- HfZrMn4 in F-43m: r2SCAN-L net magnetic moment 0.6 μB/atom
- MgHfF6 (magnesium hafnium fluoride) in R-3, rhombohedral: PET-MAD-S 1.6 (machine-learned potential) (remark: without LO-TO splitting) highest zone-center phonon frequency 649 cm-1
- KLaSe2 (potassium lanthanum selenide) in P-3m1, trigonal: r2SCAN volume 33 Å³/atom
- RbZnSb (rubidium zinc antimonide) in P63/mmc, hexagonal: RS-DDH+SOC calculated band gap 0.9 eV
- NiLi in Pm-3m: BEEF-vdW density of states within about 0.2 eV of the Fermi level 0.786 states/eV per atom, mean Fermi velocity 3.974 10⁵ m/s
- β-tellurium trioxide, -4.5% biaxial strain parallel to (11-20): PBEsol+D3(BJ) lowest optical phonon at the zone centre (negative if imaginary) 192.6 cm⁻¹, mean electronic relative permittivity 5.039, long-wavelength refractive index (mean over directions) 2.245
- Cu2Ga2Se3Te in C2: HSE06 lattice constant a 12.66 Å, lattice constant b 5.743 Å, lattice constant c 5.771 Å, density 5.579 g/cm³, mean distance to the nearest neighbour 2.456 Å, β of the conventional cell 116.5 °
- Mn6AlGa2Si3 (manganese aluminum gallium silicide) in Immm, orthorhombic: r2SCAN calculated band gap 0.0 eV
- CsCaCO3F in P-6m2: SevenNet-0 (machine-learned potential) (remark: without LO-TO splitting) highest zone-center phonon frequency 1409 cm-1
- yttrium oxytelluride in I4/mmm, tetragonal, -0.8% biaxial strain parallel to (110): r2SCAN volume 19 Å³/atom
- AuSn2Sb (gold tin antimonide) in C2/m, monoclinic: PBEsol density of states within about 0.4 eV of the Fermi level 0.456 states/eV per atom
- La-Ag-Al compound LaAg2Al2 in I4/mmm, tetragonal: LAK volume 23 Å³/atom
- NbTi2CN2 in Amm2, orthorhombic: PBEsol volume 10 Å³/atom
- SiSTe in R-3m, rhombohedral, -1.5% biaxial strain parallel to (0001): optB86b-vdW density of states within about 0.2 eV of the Fermi level 0.412 states/eV per atom, energy relative to the unstrained cell 5.546 meV/atom, mean in-plane stress, positive in tension -2.632 GPa
- Ga3AlAs2Sb2 in P3m1, trigonal, -2% biaxial strain parallel to (11-20): r2SCAN energy relative to the unstrained cell 8.590 meV/atom, mean in-plane stress, positive in tension -2.753 GPa
- Ba2AuAs (barium gold arsenide) in R-3m, rhombohedral: MS2 (remark: doubtful: it includes the strain energy of another functional's geometry) formation energy -0.9 eV/atom
- K2SnH6 (potassium tin hydride) in P-3m1, trigonal: PBEsol mean electron effective mass 0.38 m_e
- TiTeSe2S2 in P-1, +1.2% biaxial strain in the (100) plane: r2SCAN+D3(BJ) calculated smallest direct gap 0.213 eV
- ScAlO3 in R-3c: r2SCAN+D3(BJ)-ATM mean electron effective mass 2.23 m_e
- Pd-Cu compound Pd5Cu in P-62m, hexagonal: PBEsol resistivity from phonons at 300 K (in the basal plane) 27.78 μΩ cm, resistivity from phonons at 300 K (along c) 34.62 μΩ cm, electron-phonon coupling constant λ 0.426, electrons' mean free path at 300 K 3.845 nm
- Y-Pt-Zn compound Y3Pt2Zn in P4/mmm, tetragonal, in the Y3Co2Zn lattice: HSE06 calculated band gap 0.0 eV
- Ta-Nb-Zn-Ni compound TaNbZnNi in P4mm, tetragonal: rSCAN formation energy -0.1 eV/atom
- Ba4CuAuO4Cl2 in C2/m, monoclinic: HSE06 mean distance from Au to its 2 nearest neighbours 1.995 Å, mean distance from Cu to its 2 nearest neighbours 1.806 Å
- HfMnCoGe in F-43m: HSE06 (remark: without LO-TO splitting) highest zone-center phonon frequency 285 cm-1
- Ag2HgGeS3Te in Cm, -1.5% biaxial strain in the (001) plane: r2SCAN lowest optical phonon at the zone centre (negative if imaginary) 18.77 cm⁻¹
- In3AlP3As in Amm2, orthorhombic: PBEsol formation energy -0.3 eV/atom
- PbSi6C2Ge5 in R3m, rhombohedral: PBEsol volume 19 Å³/atom
- SrCdOTe in P63mc: SevenNet-l3i5 (machine-learned potential) formation energy -1.5 eV/atom
- Sr2SnAgN (strontium tin silver nitride) in P4/mmm, tetragonal: r2SCAN density 5.562 g/cm³, mean distance to the nearest neighbour 2.642 Å, lattice constant a 5.252 Å, lattice constant c 4.502 Å, mean distance from the Sn site to its 2 nearest neighbours 2.251 Å
- InAl2BP4 in R3m, rhombohedral: sX-LDA calculated smallest direct gap 0.387 eV
- W-Nb compound W2Nb in Cmcm, orthorhombic, +1.2% biaxial strain parallel to (100): PET-OMAD-S (machine-learned potential) energy relative to the unstrained cell 5.365 meV/atom, mean in-plane stress, positive in tension 4.409 GPa
- Cr-Fe compound Cr2Fe in P-3m1, trigonal, under 2.5 GPa pressure: PBEsol+SOC density of states within about 0.2 eV of the Fermi level 1.397 states/eV per atom, largest spin moment on one atom 1.815 μB, largest orbital moment on one atom, in size 0.039 μB